compound, system, functional, remark, result
"Si nitride Si-N scission by HF (SiF3-NHSi(NH2)3 cluster, aqueous phase)", "microsolvated by 3 extra waters, 1 mol/L etchant, associative route", r²SCAN-D4/SMD//B3LYP-D4, "this method missed its lab check; the change with temperature is unreliable; another path, with a much lower barrier, may be taken instead; ωB97M-V's Si-N barriers are far below those from measured etch rates", per-bond log10 TST rate (rate in s⁻¹) for 1 M etchant at T = 80 °C 7.4
monoclinic ZrO2, "complex formed by Cl on the O site and Si on the Zr site, most favourable atomic arrangement for each defect charge", hybrid DFT (HSE06), not checked against measurements, "V_rel (q = +1, E_F = VBM) 3.9 Å3; ΔV_rel (q = +1, E_F = E_C) 3.3 Å3; change in formation energy per unit tensile biaxial strain in the (001) plane for charge state +1 with the Fermi level at the valence band maximum 159 meV/%; dE_f/dε (uniaxial stress ∥ [100], tensile ε > 0, q = +1, E_F = E_VBM) 35 meV/%"